When Sr2ScSbO6(010) [P2_1/c] (11.4 Å film) is calculated with HSE06, the mean nearest-neighbour distance is 2.053 Å, the extent of the slab's atomic coordinates along the surface normal is 10.53 Å and the separation of the closest pair of atoms is 1.870 Å. We ran HSE06 on the (010) surface of Cs2SrZn2S4 [C2/m] (6.1 Å film) and found that its mean nearest-neighbour distance is 2.570 Å, its extent of the slab's atomic coordinates along the surface normal is 4.334 Å and its separation of the closest pair of atoms is 2.133 Å.